Crystal, Symmetry, Case, Theory, Remark, Result
a-Si3N4 with 4.3 NH2/nm² and 4.3 NH/nm², -, "reaction Hhfac → C5HO2F6* + H* (Hhfac = hexafluoroacetylacetone (enol)), in-plane cell area 1.16 nm²", ωB97M-V//r2SCAN+rVV10, not checked against measurements; its edge-sharing tetrahedra may be unusually reactive; one patch of a glass that a learned potential made; the slab has a lower form, reaction energy from the separated reactants to the adsorbed products -1.45 eV
tetragonal ZrPd2, I4/mmm, after r2SCAN structural relaxation, HSE, the lattice has imaginary phonons at 295 K in one or more functionals, average Fermi velocity 6.08 ×10⁵ m/s